{"formula": "SiH2Cl2 adsorbed on bare anatase TiO2(001)", "case": "coverage 0.78 per nm², intact", "xc": "r²SCAN+rVV10", "remark": "partly dissociated, with a bond stretched by over 18%; the real surface's reconstruction is left out; the surface is metastable, as it has a lower form; at best metastable, as a reacted form is lower in r2SCAN+rVV10", "shortest bond from adsorbate Cl to surface Ti [angstrom]": 2.41, "shortest bond from adsorbate H to surface Ti [angstrom]": 1.93, "shortest bond from adsorbate Si to surface O [angstrom]": 1.64, "largest change in Si-Cl bond length on adsorption [angstrom]": 0.370, "largest change in Si-H bond length on adsorption [angstrom]": 0.114}